The (0001) facet of rhombohedral HfTi<sub>2</sub>Nb<sub>4</sub>Mo (R-3m) was studied in DFT (PBEsol), where its surface energy σ equals 2.40 J/m^2. The (100) facet of tetragonal CaPt<sub>2</sub>Si<sub>2</sub> (I4/mmm) was studied in r2SCAN meta-GGA, where its surface energy σ equals 1.08 J/m^2.